DFT results

[r²SCAN+SOC] IrPd7 (No. 225), neutral Vac_Ir center, supercell size: 32 atoms: density of states within about 0.4 eV of the Fermi energy = 1.580 states/eV per atom